Computed values

NdGaSb₂ (space group I4̄2d), temperature: 300
functional: GGA-PBEsol
remark: without scattering by electrons; metallic, and in good metals electrons carry most of the heat; the lattice part leaves out scattering by electrons, so may be too high
lattice thermal conductivity along the most conductive direction at 300 K from the Boltzmann transport equation with PBEsol: 3.67 W m-1 K-1
PBEsol-BTE mean phonon thermal conductivity at 300 K neglecting phonon-isotope scattering: 2.94 W m-1 K-1
lattice thermal conductivity along the a axis at 300 K from the Boltzmann transport equation with the PBEsol functional: 3.67 W m-1 K-1
b-axis lattice thermal conductivity κ_lat at 300 K (PBEsol, phonon BTE): 3.67 W m-1 K-1
PBEsol phonon thermal conductivity in the c direction at 300 K from the Boltzmann transport equation: 1.41 W m-1 K-1

alpha-MnMoO4-type chromium orthovanadate (space group C2/m)
functional: Boltzmann equation in the hybrid HSE06
proportion of lattice thermal conductivity due to interband phonon tunnelling at 300 K (Boltzmann transport, HSE06): 4.51 %
mean ratio of phonon linewidth to phonon frequency at 300 K from the Boltzmann equation with HSE06 force constants: 1.22 %